Simulation summary

## fluorinated bixbyite In2O3(111), 3.4 bridge-bonded F per nm², recoil ejection of O from the surface, kick 50° from the outward normal at a random open azimuth to the O atom with 3 O-In bonds to the surface, 0.63 Å below the highest atom, 1.78 nm² cell at 0 K
r²SCAN molecular dynamics results
remark: not checked against measurements
outward kinetic energy left to the O once it has escaped (estimated after a recoil of 7.463 eV): 0.04 eV
outward kinetic energy left to the O once it has escaped (estimated after a recoil of 8.454 eV): 0.77 eV
outward kinetic energy left to the O once it has escaped (estimated after a recoil of 14.09 eV): 4.48 eV